Computed values

We ran r2SCAN+rVV10 on a short-circuited capacitor of tetragonal P4mm PbTiO3(001) with Ni-terminated NiAl(001) electrodes (film 16 cation planes thick, bottom/top terminal layers TiO2/PbO, CsCl-type NiAl electrodes adopting the film's in-plane lattice parameter, abrupt, single-domain, polarization directed toward the upper interface, layer count begins at the interface the polarization points away from) (remark: not checked against measurements) and found that its polar cation–anion off-centring along the film normal in cation layer 1 is 0.33 Å, its polar cation–anion off-centring along the film normal in cation layer 2 is 0.39 Å, its polar cation–anion off-centring along the film normal in cation layer 3 is 0.32 Å, its polar cation–anion off-centring along the film normal in cation layer 4 is 0.42 Å, its polar cation–anion off-centring along the film normal in cation layer 5 is 0.31 Å and its polar cation–anion off-centring along the film normal in cation layer 6 is 0.42 Å.
When a w-AlN(0001) parallel-plate capacitor (IrAl(110) plates, shorted, V = 0) (8 cation planes thick, CsCl-type IrAl strained to fit the film, abrupt single-domain model, polarized from bottom to top, with one N vacancy in the outermost layer at the bottom interface, one per 83 Å², neutral cell, planes counted from the interface that the polarization points away from) is calculated with r2SCAN+rVV10 (remark: not checked against measurements; the electrode is strained by up to 5.8%; an electrode reconstructed), the polar cation–anion off-centring along the film normal in cation layer 1 is 0.53 Å, the polar cation–anion off-centring along the film normal in cation layer 2 is 0.59 Å, the polar cation–anion off-centring along the film normal in cation layer 3 is 0.59 Å, the polar cation–anion off-centring along the film normal in cation layer 4 is 0.59 Å, the polar cation–anion off-centring along the film normal in cation layer 5 is 0.59 Å and the polar cation–anion off-centring along the film normal in cation layer 6 is 0.59 Å.
We ran r2SCAN+rVV10 on FE Hf0.5Zr0.5O2(111) (Pca2_1) between (111)-oriented iridium plates with no voltage across them (6 cation planes thick, ordered alloy, fcc Ir strained to fit the film, abrupt single-domain model, polarization counted from cubic fluorite, polarized from bottom to top, with one O vacancy just above cation plane 1 from the bottom (by its place in the cubic fluorite), on a site that is fourfold in the bulk, one per 45 Å², neutral cell, planes counted from the interface that the polarization points away from) (remark: not checked against measurements) and found that its polar cation–anion off-centring along the film normal in cation layer 1 is -0.17 Å, its polar cation–anion off-centring along the film normal in cation layer 2 is 0.19 Å, its polar cation–anion off-centring along the film normal in cation layer 3 is 0.18 Å, its polar cation–anion off-centring along the film normal in cation layer 4 is 0.19 Å, its polar cation–anion off-centring along the film normal in cation layer 5 is 0.18 Å and its polar cation–anion off-centring along the film normal in cation layer 6 is 0.25 Å.
We ran r2SCAN+rVV10 on FE Hf0.5Zr0.5O2(111) (Pca2_1) between (111)-oriented rhodium plates with no voltage across them (6 cation planes thick, ordered alloy, fcc Rh strained to fit the film, abrupt single-domain model, polarization counted from cubic fluorite, with 1/2 O removed and 1/2 N added for each outermost cation at its top interface, polarized toward the top interface, planes counted from the interface that the polarization points away from) (remark: not checked against measurements) and found that its polar cation–anion off-centring along the film normal in cation layer 1 is 0.12 Å, its polar cation–anion off-centring along the film normal in cation layer 2 is 0.16 Å, its polar cation–anion off-centring along the film normal in cation layer 3 is 0.16 Å, its polar cation–anion off-centring along the film normal in cation layer 4 is 0.16 Å and its polar cation–anion off-centring along the film normal in cation layer 5 is 0.16 Å.
When a wurtzite Al0.67Sc0.33N(0001) thin-film capacitor with its top and bottom Mo(110) electrodes shorted together (8 cation planes thick, ordered alloy with zigzag chains of the rarer cation, bcc Mo strained to fit the film, abrupt single-domain model, with W in place of the metal of the electrode's first plane at its top interface, polarized toward the top interface, planes counted from the interface that the polarization points away from) is calculated with r2SCAN+rVV10 (remark: not checked against measurements), the polar cation–anion off-centring along the film normal in cation layer 1 is 0.54 Å, the polar cation–anion off-centring along the film normal in cation layer 2 is 0.51 Å, the polar cation–anion off-centring along the film normal in cation layer 3 is 0.52 Å, the polar cation–anion off-centring along the film normal in cation layer 4 is 0.52 Å, the polar cation–anion off-centring along the film normal in cation layer 5 is 0.52 Å and the polar cation–anion off-centring along the film normal in cation layer 6 is 0.52 Å.
We ran r2SCAN+rVV10 on a shorted MIM structure with TiN(001) plates and a (001)-oriented P4mm KNbO3 insulator (16 cation planes thick, ending in NbO2 below and KO above, rock-salt TiN strained to fit the film, started as one domain, polarized toward the top interface, polarity named as it started, planes counted from the interface that the polarization points away from) (remark: not checked against measurements; the electrode is strained by up to 6.0%; the film split into two opposed domains, so its polarization and field are only means) and found that its polar cation–anion off-centring along the film normal in cation layer 1 is 0.21 Å, its polar cation–anion off-centring along the film normal in cation layer 2 is 0.12 Å, its polar cation–anion off-centring along the film normal in cation layer 3 is 0.16 Å, its polar cation–anion off-centring along the film normal in cation layer 4 is 0.09 Å, its polar cation–anion off-centring along the film normal in cation layer 5 is 0.12 Å and its polar cation–anion off-centring along the film normal in cation layer 6 is 0.07 Å.